First-principles data

formula  space group  system  method  result
Al2 C1 N1 Ti4 (10$\bar{1}$0) surface  P$\bar{3}$m1  7.8-Å-thick slab  PBE  calculated band gap 0.00 eV
Ge1 Hg2 Li4 Mg1  R3m  -  PET-MAD-S 1.6 (machine-learned potential)  heat of formation -0.30 eV per atom